Calculated properties

At the r2SCAN with HSE06 band edges level, the point defect V_Ga in Ga3AlO6 (R-3, #148) (6c (0, 0, 0.32)) shows a (-2/-3) thermodynamic transition level above the valence band edge of 2.56 eV and a (-2/-3) thermodynamic transition level below the conduction band edge of 2.72 eV.
According to r2SCAN with HSE06 band edges, the point defect Ge_P in Ba3Si4P6 (P2_1/m, #11) (on the 2e position, fractional coordinates 0.1, 0.25, 0.41) has a (+1/0) thermodynamic transition level above the valence band edge of 0.04 eV, a (+1/0) thermodynamic transition level below the conduction band edge of 1.04 eV, a (0/-1) thermodynamic transition level above the valence band edge of 0.70 eV and a (0/-1) thermodynamic transition level below the conduction band edge of 0.38 eV.
At the HSE06 level, the point defect F_O in hexagonal InGaO3 (P6_3/mmc, #194) (Wyckoff position 4f (1/3, 2/3, 0.09)) shows a (+1/0) thermodynamic transition level above the valence band edge of 3.25 eV and a (+1/0) thermodynamic transition level below the conduction band edge of 0.02 eV.
At the DD-RSH-CAM level, the point defect Ag_i in LaAg3P2S8 (C2/c, #15) shows a (+1/-1) thermodynamic transition level above the valence band edge of 2.64 eV and a (+1/-1) thermodynamic transition level below the conduction band edge of 1.03 eV.
At the r2SCAN with HSE06 band edges level, the point defect Se_Zn in ZnAl2Se4 (I-4, #82) (remark: further charges may be stable) shows a (+2/+1) thermodynamic transition level above the valence band edge of 0.30 eV, a (+2/+1) thermodynamic transition level below the conduction band edge of 2.99 eV, a (+1/0) thermodynamic transition level above the valence band edge of 0.84 eV, a (+1/0) thermodynamic transition level below the conduction band edge of 2.46 eV, a (0/-2) thermodynamic transition level above the valence band edge of 2.05 eV and a (0/-2) thermodynamic transition level below the conduction band edge of 1.25 eV.
At the r2SCAN level, As on N's site next to interstitial Ga in wurtzite GaN (P63mc) shows a (+3/+1) thermodynamic transition level above the valence band edge of 1.40 eV.
According to DD-RSH-CAM, S on O's site in Ge(SeO3)2 (Pa-3) (remark: further charges may be stable) has a (-1/-2) thermodynamic transition level above the valence band edge of 6.22 eV and a (-1/-2) thermodynamic transition level below the conduction band edge of 0.73 eV.
At the r2SCAN with HSE06 band edges level, interstitial F in MgAu2F8 (P21/c) shows a (0/-1) thermodynamic transition level above the valence band edge of 2.48 eV and a (0/-1) thermodynamic transition level below the conduction band edge of 1.71 eV.